Simulation summary

With HSE06-D3//r²SCAN+rVV10, we obtain for TaCl5 on Si(100)-(2×1) with each dimer atom capped by a single H (molecularly adsorbed at 0.85 per nm²) (remark: not checked against measurements) a binding energy to the surface (negative if bound) of -1.00 eV.
With RPA+rSE@PBEsol//r²SCAN+rVV10, we obtain for aniline adsorbed on amorphous HfO2 with 6.7 F per nm² (molecularly adsorbed at 0.84 per nm²) (remark: not checked against measurements; one small patch, and a learned potential made the glass; the surface is metastable, as it has a lower form) a binding energy to the surface (negative if bound) of -1.60 eV.
Calculations on GaMe3 adsorbed on amorphous SiO2 with 4.1 F per nm² (molecularly adsorbed at 0.69 per nm²) with rev-vdW-DF2//r²SCAN+rVV10 (remark: not checked against measurements; one small patch, and a learned potential made the glass; the surface is metastable, as it has a lower form) yield a binding energy to the surface (negative if bound) of -0.44 eV.
Calculations on CH3 adsorbed on hydroxylated α-Al2O3(0001), with 15.3 bridging OH per nm² (coverage 0.73 per nm², intact) with RPBE-D3//r²SCAN+rVV10 (remark: not checked against measurements) yield a binding energy to the surface (negative if bound) of -0.25 eV.